DFT results

Task: estimate the r2SCAN+rVV10 result for Ga2 N2 Ta1 (P6_3/mmc).
Answer: ρ_calc 8.00 g/cm3, energy relative to competing phases 354 meV atom⁻¹, crystal binding energy relative to isolated atoms 5.30 eV per atom and N(E_F) 0.26 per eV per atom

Q: What does r2SCAN+D4 give for Al1 H3 Li4 O2 (P-3m1)?
A: The ρ_calc is 1.88 g/cm3.

Q: What does r2SCAN meta-GGA give for CaDyReH6 (F-43m)?
A: The ρ_calc is 7.17 g/cm3 and the energy relative to competing phases is -82 meV atom⁻¹.

Task: estimate the r2SCAN meta-GGA result for S2 Sc2 Se1 (Immm).
Answer: ρ_calc 3.39 g/cm3, energy relative to competing phases 13 meV atom⁻¹ and crystal binding energy relative to isolated atoms 5.41 eV per atom

Task: estimate the r2SCAN+rVV10 result for B2 Cl1 Y2 (P6_3/mmc).
Answer: ρ_calc 5.02 g/cm3, energy relative to competing phases 28 meV atom⁻¹, crystal binding energy relative to isolated atoms 5.67 eV per atom and N(E_F) 0.25 per eV per atom

Task: estimate the r2SCAN meta-GGA result for Ge1 Te4 Zr1 (Cmc2_1).
Answer: ρ_calc 5.93 g/cm3, energy relative to competing phases -35 meV atom⁻¹ and crystal binding energy relative to isolated atoms 3.71 eV per atom

Task: estimate the r2SCAN meta-GGA result for C1 Li1 N1 S1 (Pnma).
Answer: ρ_calc 1.79 g/cm3, energy relative to competing phases 122 meV atom⁻¹ and crystal binding energy relative to isolated atoms 4.68 eV per atom

Q: What does r2SCAN meta-GGA give for K6 Mg1 O4 (P6_3mc)?
A: The ρ_calc is 2.64 g/cm3, the energy relative to competing phases is -16 meV atom⁻¹ and the crystal binding energy relative to isolated atoms is 3.16 eV per atom.

Q: What does DFT (PBEsol) give for Nb6Cu4Ga3 (P212121)?
A: The ρ_calc is 8.86 g/cm3 and the N(E_F) is 0.73 per eV per atom.

Task: estimate the r2SCAN+rVV10 result for Cd1 Cl5 Cs3 (I4/mcm).
Answer: ρ_calc 3.69 g/cm3, energy relative to competing phases 28 meV atom⁻¹ and crystal binding energy relative to isolated atoms 3.19 eV per atom

Q: What does r2SCAN meta-GGA give for CuGa5Se8 (P-4)?
A: The ρ_calc is 5.18 g/cm3 and the crystal binding energy relative to isolated atoms is 3.40 eV per atom.

Q: What does DFT (PBEsol) give for Si1 Ta1 Te1 (P4/nmm)?
A: The ρ_calc is 9.04 g/cm3 and the N(E_F) is 0.44 per eV per atom.

Q: What does r2SCAN meta-GGA give for Cs1 Li1 Pb2 (R-3m)?
A: The ρ_calc is 6.15 g/cm3, the energy relative to competing phases is 29 meV atom⁻¹, the crystal binding energy relative to isolated atoms is 2.32 eV per atom and the N(E_F) is 0.05 per eV per atom.

Task: estimate the r2SCAN+U result for B1 Ce1 Mo1 O6 (P2_1/c).
Answer: ρ_calc 4.98 g/cm3 and energy relative to competing phases 5 meV atom⁻¹

Q: What does DFT (PBEsol) give for Ge2 Mo5 Ni1 (I4/mcm)?
A: The ρ_calc is 9.92 g/cm3 and the N(E_F) is 0.74 per eV per atom.

Q: What does r2SCAN meta-GGA give for Li1 Mg7 P2 Sr2 (P4/nmm)?
A: The ρ_calc is 2.52 g/cm3, the energy relative to competing phases is 68 meV atom⁻¹, the crystal binding energy relative to isolated atoms is 2.47 eV per atom and the N(E_F) is 0.27 per eV per atom.

Task: estimate the r2SCAN meta-GGA result for B2 Ru2 Ta1 (P3_1).
Answer: ρ_calc 11.98 g/cm3, energy relative to competing phases 38 meV atom⁻¹, crystal binding energy relative to isolated atoms 7.10 eV per atom and N(E_F) 0.72 per eV per atom

Task: estimate the r2SCAN meta-GGA result for orthorhombic BaF2.
Answer: ρ_calc 5.43 g/cm3 and crystal binding energy relative to isolated atoms 5.43 eV per atom
In the lab, it shows a density of 5.409 g/cm³ (orthorhombic). In the lab, BaF2 (fluorite, Fm-3m) shows a cohesive energy of 5.29 eV per atom.

Q: What does r2SCAN meta-GGA give for Bi3 Hf2 Ni1 Zr3 (P6_3/mcm)?
A: The ρ_calc is 11.27 g/cm3, the crystal binding energy relative to isolated atoms is 4.99 eV per atom and the N(E_F) is 0.611 per eV per atom.

Task: estimate the r2SCAN+rVV10 result for Cs3AgO (P63/mmc).
Answer: ρ_calc 4.58 g/cm3, energy relative to competing phases 32 meV atom⁻¹ and crystal binding energy relative to isolated atoms 2.37 eV per atom

Task: estimate the r2SCAN meta-GGA result for K1 O2 Sb1 (C2/c).
Answer: ρ_calc 4.25 g/cm3, energy relative to competing phases -37 meV atom⁻¹ and crystal binding energy relative to isolated atoms 3.92 eV per atom

Task: estimate the r2SCAN+D4 result for h-BN.
Answer: ρ_calc 2.31 g/cm3 and energy relative to competing phases -1246 meV atom⁻¹
As measured, BN (P63/mmc) has a density of 2.27 g/cm³ (hexagonal, ceramic, sintered).

Task: estimate the r2SCAN meta-GGA result for O4 Sn1 Zr1 (Pnc2).
Answer: ρ_calc 6.23 g/cm3, energy relative to competing phases 44 meV atom⁻¹ and crystal binding energy relative to isolated atoms 6.15 eV per atom

Task: estimate the r2SCAN+rVV10 result for As1 Cs3 O4 (Pnma).
Answer: ρ_calc 4.88 g/cm3, energy relative to competing phases -182 meV atom⁻¹ and crystal binding energy relative to isolated atoms 4.02 eV per atom

Task: estimate the r2SCAN meta-GGA result for BaAg2S2 (P-3m1).
Answer: ρ_calc 5.74 g/cm3, energy relative to competing phases 20 meV atom⁻¹ and crystal binding energy relative to isolated atoms 3.78 eV per atom

Q: What does DFT (PBEsol) give for ZrSiAs (P4/nmm)?
A: The ρ_calc is 6.09 g/cm3 and the N(E_F) is 0.32 per eV per atom.

Q: What does r2SCAN meta-GGA give for Ca3Au4Ga7 (Immm)?
A: The ρ_calc is 8.49 g/cm3, the energy relative to competing phases is 42 meV atom⁻¹, the crystal binding energy relative to isolated atoms is 3.40 eV per atom and the N(E_F) is 0.33 per eV per atom.

Q: What does r2SCAN+rVV10 give for B1 Br1 Se1 (Cc)?
A: The ρ_calc is 3.71 g/cm3, the energy relative to competing phases is 56 meV atom⁻¹ and the crystal binding energy relative to isolated atoms is 3.80 eV per atom.

Q: What does r2SCAN+rVV10 give for Cl1 N1 Ta1 (P2_1/m)?
A: The ρ_calc is 7.42 g/cm3, the crystal binding energy relative to isolated atoms is 6.25 eV per atom and the N(E_F) is 0.101 per eV per atom.

Q: What does r2SCAN meta-GGA give for kesterite Cu2ZnSnS4?
A: The ρ_calc is 4.60 g/cm3, the energy relative to competing phases is 1 meV atom⁻¹ and the crystal binding energy relative to isolated atoms is 3.62 eV per atom.
In the lab, Cu2ZnSnS4 (I-4) shows a density of 4.56 g/cm³ (kesterite).

Task: estimate the DFT (PBEsol) result for Na1 Se3 Zr2 (P-6m2).
Answer: ρ_calc 5.84 g/cm3 and N(E_F) 0.71 per eV per atom

Q: What does r2SCAN meta-GGA give for Ba1 P8 (P-1)?
A: The ρ_calc is 3.16 g/cm3, the energy relative to competing phases is 3 meV atom⁻¹ and the crystal binding energy relative to isolated atoms is 3.64 eV per atom.